Calculated properties

BaSrSnO4 [Cmcm] was studied in GGA-PBEsol, where its isotropic shear modulus μ (Hill approximation) equals 56.68 GPa, its polycrystalline Young's modulus (Hill) equals 146.1 GPa, its Poisson's ratio from the Hill-averaged bulk and shear moduli equals 0.289, its polycrystalline P-wave velocity equals 5.530 km/s and its polycrystalline shear wave velocity equals 3.013 km/s.

Within PET-OMat-S (machine-learned potential), Pt3Ru3W2 [P-6m2] is found to have an isotropic shear modulus μ (Hill approximation) of 137.6 GPa, a polycrystalline Young's modulus (Hill) of 356.4 GPa, an elastic tensor component C11 of 459.3 GPa, an elastic tensor component C12 of 200.0 GPa, an elastic tensor component C13 of 186.9 GPa and an elastic tensor component C33 of 555.6 GPa.